formula & symmetry & theory & result \\
\hline
P6/mmm ScB2(10-11) on P63/mmc MoTe2(0001) & - & r²SCAN+rVV10 & closest atomic contact across the interface 2.70 Å; interface dipole -0.447 eV \\
Y$_3$SbO$_7$ & Cmcm & r2SCAN meta-GGA & net spin moment 0.0 μ_B/atom \\